First-principles data

formula	space group	case	functional	strain normal to the (0001) plane [%]
Ta4Mo2RuCo	R-3m	-2% biaxial strain in the (0001) plane	PBEsol	2.051
rhombohedral InGaAsSb	R3m	under biaxial strain of -2% in the (0001) plane	LDA	1.305
trigonal In<sub>3</sub>GaTeSe<sub>3</sub>	P3m1	under biaxial strain of +2.4% in the (0001) plane	PBE+D3(BJ)	-1.998
In5Al3N8	P3m1	-1.6% biaxial strain in the (0001) plane	PBE	0.947
rhombohedral Li<sub>2</sub>NbOsO<sub>6</sub>	R3	under biaxial strain of +2.4% in the (0001) plane	LDA	-2.026
rhombohedral GaAlO<sub>3</sub>	R3c	under biaxial strain of +0.75% in the (0001) plane	PBEsol	-0.466
hexagonal boron nitride (BN)	P-6m2	under biaxial strain of +3% in the (0001) plane	r2SCAN+rVV10	0.106
trigonal GaAlNAs	P3m1	under biaxial strain of +1% in the (0001) plane	PBE	-0.541
PdTe2	P-3m1	+3.6% biaxial strain in the (0001) plane	PBEsol	-4.298
trigonal MgCd<sub>2</sub>ZnO<sub>4</sub>	P3m1	under biaxial strain of -1.5% in the (0001) plane	PBEsol	1.448
VNbCSi	R3m	-1% biaxial strain in the (0001) plane	PBE	1.026
hexagonal cadmium sulfide	-	under biaxial strain of -0.75% in the (0001) plane	PBE	0.655